{"formula": "Ba1 Br1 Cl1 H1", "sg": "Pm", "case": "at 1 GPa", "xc": "r²SCAN+SOC", "calculated smallest direct gap [eV]": 5.642}